{"formula": "GaSb0.625As0.375/Al0.8125Ga0.1875As0.4375Sb0.5625 heterojunction on a (001) InP substrate", "xc": "HSE06+SOC", "barrier height for electrons going from GaSb0.625As0.375 to Al0.8125Ga0.1875As0.4375Sb0.5625 [eV]": 0.411, "barrier height for holes going from GaSb0.625As0.375 to Al0.8125Ga0.1875As0.4375Sb0.5625 [eV]": 0.429, "calculated bandgap of GaSb0.625As0.375 [eV]": 0.648, "calculated bandgap of Al0.8125Ga0.1875As0.4375Sb0.5625 [eV]": 1.49}
{"formula": "SnSe(010) (Cmcm) covered by cubic CsF(100)", "xc": "r2SCAN+rVV10", "separation work [J/m^2]": 0.324, "minimum atom–atom distance between film and substrate [angstrom]": 3.27, "interface dipole (ID) [eV]": -0.750}
{"formula": "P-3m1 PdTe2(0001) on Fm-3m MgO(100)", "xc": "r2SCAN+rVV10 with HSE06 band edges", "remark": "this method failed a lab check: a barrier's change between two metals on one substrate", "n-type Schottky barrier [eV]": 4.62, "p-type Schottky barrier [eV]": 2.07}
{"formula": "Rb2K2Ge9", "sg": "#107", "xc": "r2SCANh", "net spin moment [μB per atom]": 0.00}
{"formula": "NiAl/InGaAs2(110) Schottky junction", "xc": "r²SCAN", "interface energy per unit area [J/m^2]": 1.30}
{"formula": "Ta2O5(111) (B-type pentoxide structure)–Ir(001) interface", "xc": "r2SCAN+rVV10", "remark": "this method failed a lab check: a work of adhesion's change between two substrates", "ideal work of separation (W_sep) [J/m^2]": 1.27, "min(W_sep, 2γ_metal) [J/m^2]": 1.27, "θc [deg]": 130}
{"formula": "film of IrV on Al2O3", "xc": "r2SCAN with HSE06 band edges", "remark": "a learned potential made the glass; doubtful", "p-type Schottky barrier [eV]": 4.13}
{"formula": "ZnO(10−10) (wurtzite structure)–Rh(001) interface", "xc": "r2SCAN+rVV10 with HSE06 band edges", "n-type Schottky barrier [eV]": 0.482}
{"formula": "tetragonal SnO2(110) covered by cubic Ta3Al2C(110)", "xc": "r2SCAN+rVV10", "remark": "this method failed a lab check: work of separation", "separation work [J/m^2]": 2.83}
{"formula": "In0.8125Ga0.1875As0.6875P0.3125/In0.4375Al0.4375Ga0.125As0.1875P0.8125 heterojunction on a (001) InP substrate", "xc": "HSE06+SOC", "barrier height for electrons going from In0.8125Ga0.1875As0.6875P0.3125 to In0.4375Al0.4375Ga0.125As0.1875P0.8125 [eV]": 0.654, "barrier height for holes going from In0.8125Ga0.1875As0.6875P0.3125 to In0.4375Al0.4375Ga0.125As0.1875P0.8125 [eV]": 0.342, "calculated bandgap of In0.8125Ga0.1875As0.6875P0.3125 [eV]": 0.728, "calculated bandgap of In0.4375Al0.4375Ga0.125As0.1875P0.8125 [eV]": 1.72}
{"formula": "orthorhombic LaLuO3(100) covered by cubic Ag(110)", "xc": "r2SCAN+rVV10", "remark": "this method failed a lab check: work of separation", "separation work [J/m^2]": 1.06}
{"formula": "cubic ZrN(100) covered by cubic LaS(100)", "xc": "r2SCAN+rVV10", "separation work [J/m^2]": 0.992, "minimum atom–atom distance between film and substrate [angstrom]": 2.71, "contact potential difference [eV]": -0.0927}
{"formula": "Sc3P", "sg": "Pnma", "xc": "r²SCAN", "volume [Å3/atom]": 20.6}
{"formula": "cubic Gd2Ti2O7(110) covered by cubic TmTl(110)", "xc": "r2SCAN+rVV10", "remark": "this method failed a lab check: work of separation", "separation work [J/m^2]": 1.62}
{"formula": "Ga0.625In0.375As/AlSb0.375As0.625 heterojunction on a (001) In0.375Al0.625As substrate", "xc": "HSE06+SOC", "barrier height for electrons going from Ga0.625In0.375As to AlSb0.375As0.625 [eV]": 0.745, "barrier height for holes going from Ga0.625In0.375As to AlSb0.375As0.625 [eV]": 0.0836, "calculated bandgap of Ga0.625In0.375As [eV]": 0.726, "calculated bandgap of AlSb0.375As0.625 [eV]": 1.55}
{"formula": "ErSi/Si(110) Schottky junction", "measured": "ErSi on Si: Schottky barrier for electrons = 0.28 eV (film, to inversion layer on p-type Si), Schottky barrier for holes = 0.84 eV (p-type substrate)", "xc": "r2SCAN with HSE06 band edges", "remark": "4f levels left out", "n-type Schottky barrier [eV]": 0.512, "p-type Schottky barrier [eV]": 0.607}